CuInP2S6-type monolayer of CuInP2S6 at the transition state of uniform reversal with its dipole opposite to the polar form's, the polar form is taken with its dipole pointing up, in an applied vertical field D/ε0, positive upward, atoms held fixed | r2SCAN+rVV10 (remark: not checked against measurements) | energy relative to its polar form at 2 V/nm 265.89 meV per 10-atom cell